First-principles data

Compound, Symmetry, System, Functional, Calculated band gap [eV]
Ag3Pt, R-3m, -, HISS, 0.00
(110) ZnAg4 surface, C2/m, 10.2 Å film, r²SCAN+SOC, 0.00